Calculated properties

dissociation of an isolated POCl molecule into PO and Cl⁻ upon capture of a free electron
functional: PBE0-D3(BJ)//ωB97X-D3(BJ)
remark: not checked against measurements
reaction threshold energy from thermochemistry at 0 K: 0.28 eV

gas-phase electron-impact dissociative ionization e + Co(SiH3)(CO) → Co(SiH3)⁺ + CO + 2e
functional: PBE0-D3(BJ)//ωB97X-D3(BJ)
remark: not checked against measurements
reaction threshold energy from thermochemistry at 0 K: 8.99 eV